At the r2SCAN+rVV10 level, a single Ru adatom on the Cu(111) surface whose outermost layer is one-quarter Sn (remark: functionals disagree on its spin; the added element's arrangement is assumed) shows a distance to the nearest Cu atom (at its lowest site) of 2.46 Å, a height above the clean surface's outermost atom (at its lowest site) of 1.15 Å, a Bader charge (at its lowest site) of -0.06 e and a magnitude of its Hirshfeld spin moment (at its lowest site) of 2.03 μB.